Computed values

* CsB5O8 [Pnma]: r2SCAN shifted to the HSE06 gap zero-frequency electronic refractive index 1.59, electronic contribution to the dielectric constant 2.52, real part of the complex refractive index at 589 nm 1.60, birefringence Δn at long wavelengths 0.036, Δn at 589 nm 0.037, Abbe coefficient 88
* C4H12Cl2PdS2 [P2_1/c, No. 14]: r2SCAN+rVV10 shifted to the HSE06 gap zero-frequency electronic refractive index 1.84, electronic contribution to the dielectric constant 3.39, real part of the complex refractive index at 589 nm 1.89, birefringence Δn at long wavelengths 0.120, Δn at 589 nm 0.147, Abbe coefficient 21
* Lu2S3O12 [R-3c, No. 167]: r2SCAN shifted to the HSE06 gap zero-frequency electronic refractive index 1.55, electronic contribution to the dielectric constant 2.40, real part of the complex refractive index at 589 nm 1.56, birefringence Δn at long wavelengths 0.003, Δn at 589 nm 0.003, Abbe coefficient 69
* C4H2CdN2O2 [C2/c, No. 15]: r2SCAN+rVV10 shifted to the HSE06 gap zero-frequency electronic refractive index 1.92, electronic contribution to the dielectric constant 3.70, real part of the complex refractive index at 589 nm 2.00, birefringence Δn at long wavelengths 0.487, Δn at 589 nm 0.542, Abbe coefficient 15
* BeRbF3 [P2_12_12_1, No. 19]: r2SCAN shifted to the HSE06 gap zero-frequency electronic refractive index 1.36, electronic contribution to the dielectric constant 1.85, real part of the complex refractive index at 589 nm 1.37, birefringence Δn at long wavelengths 0.002, Δn at 589 nm 0.002, Abbe coefficient 120; vs experimental value: BeRbF3 (phase not stated): refractive index 1.338 (at 589 nm)
* hexagonal CrK2F6: r2SCAN+U shifted to the HSE06 gap zero-frequency electronic refractive index 1.53, electronic contribution to the dielectric constant 2.34, real part of the complex refractive index at 589 nm 1.55, birefringence Δn at long wavelengths 0.012, Δn at 589 nm 0.013, Abbe coefficient 38
* C16H17NSi [P2_1/m, No. 11]: r2SCAN+rVV10 shifted to the HSE06 gap zero-frequency electronic refractive index 1.85, electronic contribution to the dielectric constant 3.43, real part of the complex refractive index at 589 nm 1.93, birefringence Δn at long wavelengths 0.500, Δn at 589 nm 0.613, Abbe coefficient 13
* Cd2Rb3Cl4F3 [Imm2, No. 44]: r2SCAN+rVV10 shifted to the HSE06 gap zero-frequency electronic refractive index 1.62, electronic contribution to the dielectric constant 2.64, real part of the complex refractive index at 589 nm 1.64, birefringence Δn at long wavelengths 0.058, Δn at 589 nm 0.063, Abbe coefficient 47
* AlGaBr4 [Pnna, No. 52]: r2SCAN+rVV10 shifted to the HSE06 gap zero-frequency electronic refractive index 1.97, electronic contribution to the dielectric constant 3.86, real part of the complex refractive index at 589 nm 2.03, birefringence Δn at long wavelengths 0.035, Δn at 589 nm 0.038, Abbe coefficient 21
* TcTl2Cl6 [P-3m1, No. 164]: r2SCAN+rVV10 shifted to the HSE06 gap zero-frequency electronic refractive index 2.16, electronic contribution to the dielectric constant 4.66, real part of the complex refractive index at 589 nm 2.27, birefringence Δn at long wavelengths 0.047, Δn at 589 nm 0.055, Abbe coefficient 12
* CdZn2P2O8 [P-1, No. 2]: r2SCAN shifted to the HSE06 gap zero-frequency electronic refractive index 1.72, electronic contribution to the dielectric constant 2.94, real part of the complex refractive index at 589 nm 1.73, birefringence Δn at long wavelengths 0.039, Δn at 589 nm 0.041, Abbe coefficient 61
* RbAgH2Br4 [I222]: r2SCAN+rVV10 shifted to the HSE06 gap zero-frequency electronic refractive index 1.82, electronic contribution to the dielectric constant 3.32, real part of the complex refractive index at 589 nm 1.86, birefringence Δn at long wavelengths 0.204, Δn at 589 nm 0.225, Abbe coefficient 30
* C11H9CuN2O6P [P-1, No. 2]: r2SCAN+rVV10 shifted to the HSE06 gap zero-frequency electronic refractive index 1.79, electronic contribution to the dielectric constant 3.19, real part of the complex refractive index at 589 nm 1.83, birefringence Δn at long wavelengths 0.358, Δn at 589 nm 0.409, Abbe coefficient 22
* TiSc2Na3S6 [C2/m, No. 12]: r2SCAN shifted to the HSE06 gap zero-frequency electronic refractive index 2.33, electronic contribution to the dielectric constant 5.43, real part of the complex refractive index at 589 nm 2.53, birefringence Δn at long wavelengths 0.208, Δn at 589 nm 0.307, photon energy at which the direct absorption coefficient reaches 1 μm⁻¹ 2.11 eV
* PuInCuS3 [Cmcm, No. 63]: r2SCAN shifted to the HSE06 gap zero-frequency electronic refractive index 3.16, electronic contribution to the dielectric constant 10.0, real part of the complex refractive index at 589 nm 2.72, birefringence Δn at long wavelengths 0.541, Δn at 589 nm 0.794, photon energy at which the direct absorption coefficient reaches 1 μm⁻¹ 1.29 eV
* Na4BiNp3S8 [R-3m]: r2SCAN shifted to the HSE06 gap zero-frequency electronic refractive index 2.54, electronic contribution to the dielectric constant 6.45, real part of the complex refractive index at 589 nm 2.64, birefringence Δn at long wavelengths 0.373, Δn at 589 nm 0.223, photon energy at which the direct absorption coefficient reaches 1 μm⁻¹ 1.68 eV